Computed values

When Cl on O's site next to Y on Al's site in alpha-Al2O3 (space group R-3c) (in its lowest form at each charge) is calculated with DD-r2SCAN (remark: not checked against measurements), the charge-state +2 relaxation volume, Fermi level pinned to the valence band edge is 24.7 Å3 and the trace of the relaxation volume tensor for q = +2, E<sub>F</sub> at the CBM is 40.8 Å3.

We ran hybrid DFT (HSE06) on a Pd atom occupying a Zn lattice site (Pd<sub>Zn</sub>) in MgZnO<sub>2</sub> (space group Pmc2<sub>1</sub>) (chemically ordered alloy) and found that its ZPL of the conduction-band-to-defect transition (initial charge state +1) is 2.32 eV, its Franck–Condon shift for electron capture at charge +1 is 0.91 eV, its average phonon energy for electron capture in charge state +1 is 71 meV, its lower-bound estimate of the Huang–Rhys parameter S for electron trapping in charge state +1 is 12.7, its classical energy barrier to non-radiative electron capture by the defect in charge state +1 is 0.55 eV and its emission peak energy for radiative electron capture in charge state +1 is 1.42 eV.

We ran DFT (r2SCAN) on the oxygen vacancy with added fluorine near the interface between Al<sub>2</sub>O<sub>3</sub> and (001) germanium (d = 0.4 Å from interface 1 (upper Ge(001)/a-Al<sub>2</sub>O<sub>3</sub> interface) into amorphous Al<sub>2</sub>O<sub>3</sub>) (remark: one site in one model; includes a wider rearrangement of the stack; its depth differs with its charge; not checked against measurements) and found that its fluorine binding energy referenced to the free atom for a Fermi level at the germanium conduction band edge (positive when bound) is 4.73 eV.

When the gas-phase addition WO2Cl2 + SiCl(CH3)3 → WO(Si(CH3)3(O))Cl3 is calculated with ωB97X-D3(BJ), the entropy of activation at 298 K and 1 bar (singlet pathway, from separated reactants) is -181.9 J/(mol K) and the ΔZPE‡ (singlet, relative to separated reactants) is 3.4 kJ/mol.

We ran RPBE//rev-vdW-DF2 on the elementary step CH<sub>3</sub>C(CH)NCHCH* → CH<sub>3</sub>CCH* + CHCHN* over (Ni,Si)-terminated NiSi(010) indexed with b < a < c (remark: not checked against measurements) and found that its reaction energy with each species adsorbed separately is -0.04 eV.

When Ni(CH<sub>2</sub>CHCH<sub>2</sub>)<sub>2</sub> adsorbed on I-precovered (5.2 nm⁻²) Si-terminated NiSi<sub>2</sub>(111) (slab area 1.15 × 10⁻¹⁴ cm² per cell) is calculated with rev-vdW-DF2, the shortest adsorbate-to-substrate Ni–Si bond distance is 2.28 Å, the minimum Ni-Ni bond length between adsorbate and surface is 2.72 Å, the shortest adsorbate-to-substrate C–Si bond distance is 1.91 Å, the max. Ni-C bond length (adsorbate) is 2.19 Å and the longest intra-adsorbate C-C bond length is 1.50 Å.

When GaN(10-10) with a 1:1 F:Ga and 1:1 H:N top-layer termination, after HF adsorption of 6.1 nm⁻² (periodic surface cell, 0.99 nm² in area) is calculated with HSE06//r2SCAN+rVV10 (remark: a rebuilt layer, which a real surface needn't reach), the VBM of the upper half of the slab vs. vacuum is -9.43 eV and the E<sub>CBM</sub> − E<sub>vac</sub> for the slab's top half is -5.50 eV.

We ran r2SCAN+rVV10//rev-vdW-DF2 on the reaction Co(iPr-amd)2* → Co(iPr-amd)* + iPr-amd* on Co/Si-terminated CoSi(100) precovered with 5.1 Cl per nm² (1.56 nm² cell, iPr-amd: N,N'-diisopropylacetamidinate) (remark: the same calculation in rev-vdW-DF2 missed its lab check on clean surfaces' barriers; the energy of spin polarization is rev-vdW-DF2's; includes a transfer of charge that depends on the cell, and is probably overstated; the surface itself rearranges; the layer rearranges into a higher form than its reference, and a lower one may exist; a lower path may have been missed; no saddle was found on the path; the slab's lower magnetic state isn't used; may be off by tenths of an eV, from the treatment of spin; may be bound too weakly, as this method favours another spin) and found that its energy barrier of the proposed pathway from the adsorbed reactant is 1.52 eV.